r²SCAN+rVV10 gives a C atom (in a molecule with no bond to the surface; bonded to 2 H, N and C) of intact adsorbed (3-aminopropyl)triethoxysilane on am-SiO2 with a surface concentration of 4.1 Si-CH3 moieties per nm² (coverage 0.69 per nm²) (remark: one small patch, and a learned potential made the glass) a shortest C–H bond length of 1.09 Å, a largest bonded C–H distance of 1.10 Å, a length of the C–N bond of 1.46 Å, a C-C bond distance of 1.53 Å and a height h above the top non-H atom of the adsorbate-free slab of -0.6 Å.